Within HSE06, the vacancy-Sn pair (v_Zn–Sn_Zn) in wurtzite ZnO (charge +2, spin 1, about Cs symmetry, nucleus: Zn with 4 O at 1.94 to 2.00 Å, 2.0 Å from the atom with the most spin, mean of 2 alike) (remark: the isotropic part lacks core polarization) is found to have a ⁶⁷Zn Fermi contact parameter a of -9.71 MHz and an axial component (A∥ − A_iso)/2 of the ⁶⁷Zn hyperfine tensor of -0.92 MHz.